formula; space group; case; theory; remark; defect formation energy of the +1 charge state for E_F at the valence band edge [eV]; defect formation energy of the -1 charge state for E_F at the valence band edge [eV]
monoclinic Ba2F2O9Ti4; C2/m; H_i, growth conditions giving the lowest defect formation energy; r2SCAN with HSE06 band edges; further charges may be stable; -2.15; 6.14